Calculated properties

## cubic zirconium(IV) oxide (Fm-3m)
DFT-r2SCAN results
remark: doubtful: it includes the strain energy of another functional's geometry
ΔHf: -3.7 eV per atom
measured: ZrO2 (phase not stated): formation enthalpy -1090 kJ/mol, or -3.78 eV/atom (298 K)

## tetragonal V2Co4PtGeSi4 (I4mm)
DFT-PBEsol results
remark: doubtful: the cells may be in different spin or electronic states, so their differences needn't come from the stated change
cell volume per atom: 12 Å^3/atom

## orthorhombic GaAlB6N8 (Pmm2), P = 1 GPa
DFT-HSE06 results
theoretical bandgap: 3.6 eV

## fergusonite lutetium orthotantalate (C2/c), +2% biaxial (100) strain at constant perpendicular cell length
DFT-r2SCAN results
remark: doubtful
electron effective mass: 1.52 mₑ